formula, symmetry, system, functional, remark, result
orthorhombic OsRh3B8, Amm2, -1.6% biaxial strain in the (001) plane, SevenNet-l3i5 (machine-learned potential), -, "energy relative to the unstrained cell 6.731 meV/atom; mean in-plane stress, positive in tension -7.479 GPa"
LaLuO3, P3m1, +1.5% biaxial strain in the (0001) plane, DFT-PBEsol, -, "energy relative to the unstrained cell 5.094 meV/atom; mean in-plane stress, positive in tension 3.936 GPa"
Ru6Ir, P-3m1, +1.6% biaxial strain in the (10-10) plane, GFN1-xTB (tight binding), -, "energy relative to the unstrained cell 10.57 meV/atom; mean in-plane stress, positive in tension 6.615 GPa"
Sc2SeTe2, P-6m2, "+2% biaxial strain in the (0001) plane, other dimensions held", DFT-PBE, -, "energy relative to the unstrained cell 10.17 meV/atom; mean in-plane stress, positive in tension 2.484 GPa"
cubic Mg2AuAg, Fm-3m, -3% biaxial strain in the (111) plane, DFT-PBE, doubtful, energy relative to the unstrained cell 17.13 meV/atom
monoclinic Co3Fe, C2/m, +2.4% biaxial strain in the (001) plane, SevenNet-0 (machine-learned potential), -, "energy relative to the unstrained cell 5.480 meV/atom; mean in-plane stress, positive in tension 3.052 GPa"
trigonal In3Al5N8, P3m1, +0.75% shear strain between [1-100] and [0001], PET-OMat-S (machine-learned potential), -, energy relative to the unstrained cell 0.171 meV/atom; shear stress 0.555 GPa
trigonal Cd2SeTe, P3m1, +0.75% biaxial strain in the (0001) plane, DFT-PBE, -, "energy relative to the unstrained cell 0.689 meV/atom; mean in-plane stress, positive in tension 0.521 GPa"
rhombohedral iron sesquisulfide, R-3c, +1.6% biaxial strain in the (0001) plane, CHGNet 0.3.0 (machine-learned potential), -, "energy relative to the unstrained cell 2.390 meV/atom; mean in-plane stress, positive in tension 1.760 GPa"
hexagonal boron nitride, -, -2.4% uniaxial strain along [0001], rev-vdW-DF2, -, "energy relative to the unstrained cell 0.855 meV/atom; uniaxial stress, positive in tension -1.002 GPa"
tetragonal CsPbBr2Cl, P4/mmm, -2% biaxial strain in the (110) plane, DFT-PBE, -, "energy relative to the unstrained cell 3.706 meV/atom; mean in-plane stress, positive in tension -0.710 GPa"
hexagonal PdCo5, P-6m2, +2.4% biaxial strain in the (11-20) plane, MEAM (force field), -, "energy relative to the unstrained cell 14.93 meV/atom; mean in-plane stress, positive in tension 8.271 GPa"